Computed values

Task: estimate the PBEsol+D3(BJ) result for SbSe (P-3m1).
Answer: computed energy gap between occupied and unoccupied states 0.000 eV

Q: What does PBEsol give for ordered PbS0.125Se0.875 (Pmmm)?
A: The computed energy gap between occupied and unoccupied states is 0.137 eV and the computed widest gap in the density of states around E_F is 0.227 eV.

Task: estimate the r2SCAN+D3(BJ) result for a neutral Si vacancy in CaH2ZnSiO5 (Cc) (40-atom cell).
Answer: computed energy gap between occupied and unoccupied states 1.391 eV

Task: estimate the PBEsol result for a tin dopant on a gallium site (SnGa) (site 2 of 4) in ordered Ga0.5Al0.5As0.625Sb0.375 (P3m1) (1/12 substitution).
Answer: computed energy gap between occupied and unoccupied states 0.000 eV

Q: What does RS-DDH give for a neutral O vacancy (site 1 of 5) in Sc2Zn2O5 (R3m) (36-atom cell)?
A: The computed energy gap between occupied and unoccupied states is 2.337 eV.

Task: estimate the HSE06 result for Ga19Sn2P15Sb6 (Cm) (near configuration).
Answer: computed energy gap between occupied and unoccupied states 0.000 eV

Task: estimate the HSE06 result for a nitrogen dopant on a phosphorus site (NP) in In6PAs2Sb3 (P3m1) (1/4 substitution).
Answer: computed energy gap between occupied and unoccupied states 0.084 eV

Task: estimate the r2SCAN50 result for a neutral Se vacancy in K5CoSeO2 (P4/mmm) (36-atom cell).
Answer: computed energy gap between occupied and unoccupied states 1.631 eV, total spin magnetic moment of the cell 8 μ_B and largest local spin magnetic moment μ_spin 2.084 μ_B